{"compound": "SiO₂ on (001) silicon (model 3)", "system": "Si atom (bonded to 4 Si at 2.35 to 2.57 Å; 2.1 Å from the defect's centre; 7.7 Å into the Si from the interface) at a Si vacancy (charge -2; 8.8 Å into the Si from the interface) in a stack", "method": "r2SCAN ΔSCF on HSE06 geometries", "remark": "atoms' shifts narrowly missed their lab check; one small model of the interface; the carrier is trapped on other atoms nearby; the frozen core made Si's shifts 12% too large in test molecules", "Si 2p BE shift vs. the same atom without the defect [eV]": -0.87}
{"compound": "HfSiO4", "space_group": "I41/amd", "system": "La on Hf's site, charge -1, atom: Si with 4 O at 1.61 to 1.63 Å, 3.1 Å from the defect", "method": "HSE06 ΔSCF on r2SCAN geometries", "remark": "such values missed their lab check; the frozen core may make Si's shifts 10 to 20% too large", "Si 2p core-level binding energy shift from the defect-free crystal [eV]": -0.49}
{"compound": "SiO2 on 4H-SiC(11-20)", "system": "Si atom (bonded to 4 C at 1.83 to 1.89 Å; 2.7 Å from the defect's centre; 5.0 Å into the 4H-SiC from the interface) at interstitial C (charge +2; 7.3 Å into the 4H-SiC from the interface) in a stack", "method": "HSE06 ΔSCF", "remark": "atoms' shifts narrowly missed their lab check; one small model of the interface; the frozen core made Si's shifts 12% too large in test molecules", "Si 2p BE shift (reference: mean peak position inside defect-free 4H-SiC) [eV]": 1.33}
{"compound": "4H-silicon carbide", "space_group": "P6₃mc", "system": "carbon divacancy, 4H polytype, charge +2, on the C site with 4 Si at 1.89 Å and the C site with 4 Si at 1.88 to 1.90 Å, atom: Si with 3 C at 1.84 to 1.87 Å, 2.0 Å from the defect", "method": "r2SCAN ΔSCF", "remark": "such values missed their lab check; the frozen core may make Si's shifts 10 to 20% too large", "Si 2p core-level shift relative to the same site in the perfect crystal [eV]": 0.78, "Si 2p binding energy minus its site-averaged value in the defect-free lattice [eV]": 0.80, "initial-state Si 2p binding-energy shift with respect to the corresponding site in the pristine crystal [eV]": 1.41, "final-state relaxation contribution to the Si 2p BE shift from the perfect-lattice value at the same site [eV]": -0.63}